Calculated properties

1. Ti₄Co₂AlGa₅ intermetallic [I4mm]: HSE06 (remark: doubtful) excess enthalpy over a mechanical mixture of P4/mmm Ti₂CoAl₃ and P4/mmm Ti₂CoGa₃ -18.08 meV atom⁻¹